TaTiSi (Fmmm) by SOGGA → calculated band gap 0.00 eV
Mo1 N3 Ta1 W1 (R3) by HISS+SOC → calculated band gap 0.00 eV